Calculated properties

DFT (r2SCAN) gives Mg4CdS4Se [I-4m2, tetragonal] a lowest Γ-point phonon frequency excluding acoustic modes (imaginary reported as negative) of 53.49 cm-1, a ⟨ε_∞⟩ of 4.154, a n_∞ (orientational average) of 2.038 and an optical birefringence (extraordinary minus ordinary) of -0.006.

hybrid DFT (HSE06) predicts that LaZrAs [P4/nmm] has a lowest Γ-point phonon frequency excluding acoustic modes (imaginary reported as negative) of 89.24 cm-1.